| compound | symmetry | case | theory | remark | result |
|---|---|---|---|---|---|
| BaTiO<sub>3</sub> perovskite with 2 In on Ti sites and 1 oxygen vacancy per 8 f.u. | - | most stable configuration found, fully relaxed, P1 symmetry, pseudocubic a ≤ b ≤ c | LDA | not checked against measurements | lattice constant a 4.001 Å; lattice constant b 4.002 Å; lattice constant c 4.028 Å; volume per formula unit 64.49 Å³; mean bond angle at the anions that join octahedra 172.4 degrees; largest deviation of a cell angle from 90° 0.2 degrees |
| CH<sub>3</sub>CH<sub>2</sub>I* → C<sub>2</sub>H<sub>5</sub>* + I* on Cp-precovered Ru(0001) (1.9 Cp/nm²) | - | in-plane cell area 1.59 nm² | harmonic transition-state theory on optB88-vdW//rev-vdW-DF2 | the same calculation in rev-vdW-DF2 missed its lab check on clean surfaces' barriers; further bonds break past the saddle | log10 of the forward rate constant in s⁻¹ (200 °C) 12.4; log10 of the forward rate constant in s⁻¹ (300 °C) 12.5; log10 of the forward rate constant in s⁻¹ (400 °C) 12.5; log10 of the backward rate constant in s⁻¹ (300 °C, per site at unit coverages) 1.4 |
| C | #227 | nitrogen-nitrogen pair (N<sub>C</sub>–N<sub>C</sub>), charge +1, spin 1/2, about D3d symmetry, nucleus: C with 1 N at 1.48 Å and 3 C at 1.53 to 1.55 Å, 1.48 Å from the atom with the most spin, mean of 6 alike | HSE | - | isotropic ¹³C hyperfine coupling a -13.2 MHz; axial ¹³C hyperfine coupling b (A∥ = a + 2b) 1.29 MHz; net spin on the atom (in its Voronoi cell) -0.005 electrons; net s spin on the atom (in its PAW sphere) -0.002 electrons; net p spin on the atom (in its PAW sphere) -0.009 electrons |
| CaF<sub>2</sub> | #225 | substitutional lanthanum impurity at the calcium site (La<sub>Ca</sub>), total magnetization (μB): 0 for q = -1, 1 for q = -2 | HSE | - | transition level above valence band (-1/-2) 9.34 eV; transition level below conduction band (-1/-2) 0.10 eV |
| 2H-AlN | - | N vacancy, charge state +1 | PBEsol (partly with r²SCAN force constants) + T-matrix | not checked against measurements; the defect's scattering is probably a little low; a charged defect's resonance can depend on the cell's size; a lower structure may have been missed; this charge state may not be the stable one | lowest resonant phonon-scattering frequency (sharp or broad, from the scattering phase shifts) 5.1 THz |
| first transition state in the aqueous cleavage of the Ge-H bond of GeH3-H by OH⁻ with N(CH3)4⁺ | - | 3 further explicit waters, etchant at 1 mol/L, its parts already together, associative path; at this point: Ge-O forms | ωB97M-V/SMD//B3LYP-D4 | the vibrations don't confirm a saddle | Ge-H Wiberg bond order (bond to the leaving group) 0.77; intrinsic atomic orbital charge on the central Ge 0.47 e; intrinsic atomic orbital charge on the leaving H -0.25 e; Ge-O Wiberg bond order (forming bond) 0.26 |
| interstitial H near the interface of Al2O3 on In-terminated InP(001) | - | 1.5 Å into the InP from interface 2, the lower cation-terminated (001) face of InP against Al2O3, bonded to 1 P at charge +1, bonded to 2 In at charge -1 | HSE | one site in one model | net spin moment (charge state -1) 0.00 μB; length of the H atom's shortest bond, to In (charge state -1) 2.022 Å; intrinsic atomic orbital (IAO) charge of the H atom (charge state -1) -0.24 e |
| bare GeO<sub>2</sub> rutile (110) | - | etch step *GeBr2 + HBr(g) → *GeBr2-Br + H (on 1 O) (HBr splitting its H-Br bond; once the site has reacted with 2 HBr), simulation cell of 1.07 nm² | rev-vdW-DF2//r²SCAN+rVV10 | not checked against measurements; other bonds change too; sensitive to the slab's thickness; the product isn't quite the equation's | reaction energy (from the separated reactants to the product) 0.19 eV |
| unsupported 6-cation-layer slab model of the rutile (P42/mnm) TiO<sub>2</sub> (110) surface | - | p(2×1), clean surfaces, 2 Dy on Ti sites plus 1 O vacancy per 38 Å², dopants one cation layer below the surface | LDA on r²SCAN+rVV10 geometries | the same calculation in r2SCAN+rVV10 missed its lab check | segregation energy from the film's middle (negative if favorable) -0.219 eV per Dy |
| hydroxylated monoclinic ZrO<sub>2</sub>(-111) surface (4.5 bridging OH/nm²) | - | C atom (bonded to O and Co; one of 6 alike) of intact adsorbed dicobalt hexacarbonyl tert-butylacetylene, coverage = 0.75/nm2 | HSE06 ΔSCF on r²SCAN+rVV10 geometries | not checked against measurements; at best metastable, as a reacted form is lower; less sure, as electrons probably drifted into a level that the hole pulls down | core-level C 1s binding-energy shift (relative to C bonded to O and Co in gaseous CCTBA, a mean over 6 such atoms) -0.64 eV |
| the aqueous cleavage of the Al-N bond of Al(OH)2(H2O)-NHAl(OH)2(H2O) (a cluster model of AlN) by NH3 | - | 3 further explicit waters, etchant at 1 mol/L, a path on which the metal first binds the new group | LC-ωPBE-D3(BJ)/SMD//B3LYP-D4 | this method missed its lab check; the metal has fewer neighbors than in many solids, so may react far more easily than its film; the metal may hold too few waters; ωB97M-V's barriers on metals are below measured ones; forms with a further bridge, which can be much lower, were left out | log10 of the Eyring rate per bond in s⁻¹ (25 °C, 1 mol/L of etchant) 1.4 |
| Si dangling bond back-bonded to two Si and one O near the HfO<sub>2</sub>/Si(001) interface | - | 0.4 Å into the Si from interface 1, the upper (001) face of Si against HfO2, total charge 0, reaction: Si-H + H2O → Si-OH + H2 | r²SCAN | one path at one site in one model; the reactants have a lower arrangement; the start differs between HSE06 and r2SCAN; not checked against measurements | reaction energy (final less initial state) -1.10 eV |
| α-cristobalite SiO2(101) with 4.9 single silanols per nm² | - | band of the bend of OH bonded to Si (mixed with the Si-O stretch of OH bonded to Si; motion of the slab's own bonds; the lower in wavenumber of 2 such; one mode per cell) at the reacting site before the step O-SiMe3* + AlMe3 → O-AlMe2* + SiMe4 (earlier: SiMe3(NMe2) binds at O-H and loses NMe2 as HNMe2), 1.6 nm² cell | r²SCAN+rVV10 | - | share of the named motion in the band 39 % |
| 4H-SiC | - | beryllium-boron pair (Be<sub>Si</sub>–B<sub>C</sub>), 4H polytype, charge -2, spin 1/2, on the hexagonal site of Si and the quasi-cubic site of C, about Cs symmetry, nucleus: C with 3 Si at 1.84 Å and 1 Be at 1.85 Å, 3.13 Å from the atom with the most spin | r²SCAN on HSE06 geometries | in a test radical the isotropic part was over 25% off the all-electron value | isotropic ¹³C hyperfine coupling a 16.4 MHz; axial ¹³C hyperfine coupling b (A∥ = a + 2b) 3.03 MHz |
| reaction Ni(Cp)* + H* → Ni* + CpH* on Ni(111) | - | - | rev-vdW-DF2 | the saddle is only one stage's, and another may be higher; DFT didn't follow the whole path | Ni-C distance in the transition state (breaking bond) 1.95 Å; C-H distance in the transition state (forming bond) 1.43 Å; magnitude of the transition state's imaginary frequency (rigid slab) 874 cm-1; net Bader charge on the adsorbate in the transition state -0.30 e; zero-point correction to the forward barrier -0.13 eV |
| amorphous InGaZnO_x (In/Ga/Zn molar ratio 1/4/1) | - | O atom (neighbours Ga at 1.86 Å (which has 4 O), Ga at 1.94 Å (4 O), Zn at 2.07 Å (5 O), In at 2.35 Å (6 O); 3.4 Å from the defect) at an O vacancy holding one H (charge -1; as H on metal; the missing O was bonded to 1 In and 2 Ga; nearest metals In at 1.8 Å, Ga at 1.8 Å, Ga at 2.4 Å, Ga at 3.2 Å and Ga at 3.3 Å) | r²SCAN | such values missed their lab check; a learned potential made the glass; metals trap two of the electrons, and in HSE06 such forms are almost never as stable as charge +1 | quadrupole coupling C_Q of ¹⁷O 2.90 MHz; field-gradient asymmetry η 0.45 |